{"compound": "Ir3O8Sr2", "space_group": "C2/m, no. 12", "method": "DFT (r2SCAN)", "incompressibility [GPa]": 129}
{"compound": "BC3CaSc2", "space_group": "Cmcm, no. 63", "method": "DFT (r2SCAN)", "mean atomic volume [Å3/atom]": 13}
{"compound": "Bi7O16Tl8Y", "space_group": "P2, no. 3", "method": "DFT (r2SCAN)", "mean atomic volume [Å3/atom]": 22}
{"compound": "Ge3N4(110) slab", "space_group": "I-43d, no. 220", "method": "DFT (r2SCAN)", "γ_surf [J/m^2]": 1.9}
{"compound": "PdSeS", "space_group": "P212121", "system": "carriers: electrons", "method": "HSE06 with spin-orbit coupling where it matters, over all directions", "conduction-band effective mass [m_0]": 0.45}
{"compound": "InOs4Sc3", "space_group": "Im-3m, no. 229", "method": "DFT (r2SCAN)", "incompressibility [GPa]": 185}
{"compound": "F8MgRb6", "space_group": "Fm-3m, no. 225", "method": "a learned potential, at 300 K with vibrations, on a structure that the potential relaxed and DFT didn't", "volume at room temperature from a machine-learned potential including vibrational effects [Å3/atom]": 21.86}
{"compound": "BaLaNb2O3N3", "space_group": "R3", "method": "hybrid DFT (HSE06)", "net spin moment [μB per atom]": 0.0}